Simulation summary

OFR2 predicts that GaIn4AsSb4 (R3m) (+0.5% axial strain in the [0001] direction) has a DOS near EF (about ±0.2 eV) of 0.068 states/eV per atom. DFT (PBEsol) predicts that Co3B2 (Imma) (on the lattice of Ir3B2) has a DOS near EF (about ±0.2 eV) of 0.907 states/eV per atom, a DOS spin polarization near EF of -32.05 % and a largest local magnetic moment (spin contribution) of 0.710 μ_B. MACE-MPA-0 (machine-learned potential) gives Sc3HfAg4 (P4/mmm) a B0 of 80 GPa. RS-DDH predicts that HfSiO4 (I41/amd) has a calculated E_gap of 8.02 eV. As measured, HfSiO4 (amorphous) has a band gap of 6.0 eV. DFT (PBEsol) gives the potassium osmium bromide K2OsBr6 (Fm-3m) (+2% axial strain in the [111] direction) a total magnetic moment per atom of 0.22 μ_B/atom. PBEsol+DMFT gives the cadmium copper zinc oxide CdCu2ZnO4 (Pmm2) (cell parameters taken from MgCu2ZnO4) a largest lasting magnetic moment of any d shell in the paramagnetic regime of 0.829 μ_B and a max. instantaneous d moment of 0.934 μ_B. HSEsol gives CSe2 (Pa-3) (at 1 GPa) a calculated E_gap of 3.13 eV. AM05 predicts that the molybdenum nitride MoN (Pnma) (-1.6% axial strain in the [001] direction) has a DOS near EF (about ±0.2 eV) of 0.400 states/eV per atom. WC predicts that the strontium cobalt gallium oxide SrCoGaO6 (P-31c) has a total magnetic moment per atom of 0.44 μ_B/atom. HSE06 hybrid DFT predicts that the silver germanide Ag7Ge (Fm-3m) has a DOS near EF (about ±0.2 eV) of 0.304 states/eV per atom. revTPSS gives the titanium telluride Ti3Te4 (C2/m) (external pressure of 4.5 GPa) (remark: doubtful: the average over energy may be far from the value at the Fermi level itself, and can even change the other way) a DOS near EF (about ±0.2 eV) of 0.770 states/eV per atom. DFT (PBEsol) predicts that the niobium cobalt phosphide Nb4CoP (P4/mcc) has a ΔEf of -0.52 eV/atom. HSE06 hybrid DFT predicts that LiFeBr2I2 (C2) (+1.5% biaxial strain in the (001) plane, other dimensions held) has an electron band mass of 7.74 m0. DFT (PBEsol) predicts that the iron niobium fluoride FeNbF6 (Fm-3m) (external pressure of 4.5 GPa) has a total magnetic moment per atom of 0.38 μ_B/atom. PET-OMat-S (machine-learned potential) predicts that ZrNb2SiC4 (R3m) has a ΔEf of -0.24 eV/atom. DFT-LDA predicts that Hf3BN2 (Immm) (remark: doubtful: it includes the strain energy of another functional's geometry) has a ΔEf of -1.67 eV/atom.